Simulation summary

1. 2H-MoS₂ (P63/mmc) with a substitutional N_S density of 5.8×10²⁰ cm⁻³ (1.56% of the S sublattice), bulk layered crystal, periodic array of neutral dopants, at the undoped r2SCAN+rVV10 lattice, no spin-orbit coupling: LAK on r2SCAN+rVV10 geometries (remark: not checked against measurements) energy of the conduction valley at K relative to the band edge in the undoped host 0.039 eV, change on doping in the energy of the conduction valley at K relative to the band edge -0.064 eV
2. V-substituted 2H-MoTe₂ (P63/mmc, 3.12% of Mo replaced, N_V = 4.1×10²⁰ cm⁻³), bulk layered crystal, periodic array of neutral dopants, at the undoped r2SCAN+rVV10 lattice, no spin-orbit coupling: r2SCAN on r2SCAN+rVV10 geometries (remark: not checked against measurements) energy of the conduction valley at K relative to the band edge in the undoped host 0.139 eV, change on doping in the energy of the conduction valley at K relative to the band edge -0.006 eV, depth of the K hole valley below the top of the valence band in the undoped host 0.071 eV, Δ(E_VBM − E_K) of the valence valley at K on doping -0.025 eV